DFT results

[DFT (LDA)] W2V2S5Te3 [Pm]: electronic density of states near the Fermi level (within about 0.4 eV) = 0.561 states/eV per atom